Computed values

According to hybrid DFT (HSE06), Bi substituting for Rh in BaSr2RhO5 (Immm) (1 in 4) (remark: doubtful: it includes the strain energy of another functional's geometry) has a substitutional energy of 0.05 eV.